Task: estimate the r2SCAN meta-GGA result for a Cd-for-In substitution in monoclinic ordered In<sub>0.25</sub>Ga<sub>0.75</sub>P<sub>0.75</sub>Sb<sub>0.25</sub> (No. 6) (1 of 4 replaced).
Answer: calculated energy of the lowest unoccupied state relative to the highest occupied state 0.000 eV

Q: What does DFT-LDA give for Ta2WVS8 (Pmm2)?
A: The density of electronic states g(E) within roughly 0.4 eV on either side of the Fermi level is 0.591 states/eV per atom and the highest spin magnetic moment among all atomic sites is 0.000 μB.

Task: estimate the r2SCAN+SOC result for Pb substituting for Ga in Sr5Ga2Al3Sn (P-6m2) (1 in 6).
Answer: density of electronic states g(E) within roughly 0.4 eV on either side of the Fermi level 0.309 states/eV per atom

Task: estimate the DD-PBE0 result for a Zr-for-Mg substitution in cubic Mg<sub>2</sub>Si (No. 225) (with 6.25% zirconium) (remark: doubtful: the moment doesn't fit the electron count, so bands are partly filled on this k-mesh).
Answer: calculated largest energy gap near the Fermi level 0.343 eV, calculated energy of the lowest unoccupied state relative to the highest occupied state 0.000 eV, cell spin magnetic moment 0.749 μB and highest spin magnetic moment among all atomic sites 0.274 μB
Experimentally, undoped Mg2Si (cubic, Fm-3m) has a band gap of 0.77 eV.

Q: What does DFT-LDA give for the (100) surface of Hf2Co2Au (P4/mbm) (3.5 Å film)?
A: The work function φ is 3.84 eV.

Q: What does r2SCAN meta-GGA give for a (100)-oriented surface of DyCu2Si2 (I4/mmm, No. 139) (5.9-Å-thick slab) (remark: doubtful: the cell isn't fully relaxed)?
A: The density of electronic states g(E) within roughly 0.2 eV on either side of the Fermi level is 0.866 states/eV per atom, the spin polarization near E<sub>F</sub> is -53.20 % and the highest spin magnetic moment among all atomic sites is 4.898 μB.

Task: estimate the PET-OMat-S (machine-learned potential) result for orthorhombic ZrNb<sub>7</sub>Ni (No. 44).
Answer: aggregate shear-wave velocity V<sub>S</sub> 1.837 km/s and Debye temperature Θ<sub>D</sub> from the average sound velocity 237.0 K

Task: estimate the r2SCAN meta-GGA result for a neutral Ce-site vacancy in tetragonal CeCr<sub>2</sub>CSi<sub>2</sub> (No. 123) (24 atoms/cell).
Answer: density of electronic states g(E) within roughly 0.4 eV on either side of the Fermi level 0.858 states/eV per atom